DFT results

r²SCAN+U predicts that orthorhombic NaMnCrO4 (Imma) has a mass density of 4.22 g/cc.

r²SCAN+U predicts that orthorhombic BeNiMnO4 (Pnma) has a mass density of 5.07 g/cc and an energy relative to competing phases of 48 meV per atom.

PBE gives LiMg2ReN4 (Pmn21) a mass density of 4.79 g/cc, an energy relative to competing phases of -179 meV per atom and a cohesion energy of 4.86 eV/atom.

PBE gives rhombohedral LiCoPdF6 (R3) a mass density of 4.20 g/cc, an energy relative to competing phases of 27 meV per atom and a cohesion energy of 3.74 eV/atom.